First-principles data

When ruthenium diffusing through bulk copper is calculated with DFT-r2SCAN (remark: this method missed its lab check), the migration energy of the Ru–vacancy pair on Cu sites is 1.26 eV.